{"compound": "cesium copper titanium sulfide (CsCu₃TiS₄)", "space_group": "P2₁/m", "method": "r2SCAN meta-GGA", "number of electrons in occupied 5p states per Cs atom": 6.0, "occupied Cs 5p band centre relative to the VBM [eV]": -8.36, "number of electrons in occupied 3d states per Cu atom": 9.7, "occupied Cu 3d band centre relative to the VBM [eV]": -2.20, "number of electrons in occupied 3d states per Ti atom": 2.8, "occupied Ti 3d band centre relative to the VBM [eV]": -2.78}
{"compound": "La₂Mg₃Ni₂Zn intermetallic", "space_group": "Cm", "method": "r2SCAN meta-GGA", "number of electrons in occupied 3d states per Zn atom": 10, "zinc 3d band centre (filled states only, Fermi level at zero) [eV]": -7.06}
{"compound": "europium aluminum americium oxide (EuAl₃AmO₇)", "space_group": "Cmm2", "method": "r2SCAN meta-GGA", "number of electrons in occupied 6d states per Am atom": 1.0, "americium 6d band centre (filled states only, Fermi level at zero) [eV]": -5.34, "number of electrons in occupied 5f states per Am atom": 6.4, "americium 5f band centre (filled states only, Fermi level at zero) [eV]": -0.80, "number of electrons in occupied 2p states per O atom": 5.1, "oxygen 2p band centre (filled states only, Fermi level at zero) [eV]": -5.13}
{"compound": "LaYAl₃ intermetallic", "space_group": "Cmcm", "method": "r2SCAN meta-GGA", "number of electrons in occupied 3p states per Al atom": 2.4, "aluminum 3p band centre (filled states only, Fermi level at zero) [eV]": -1.87}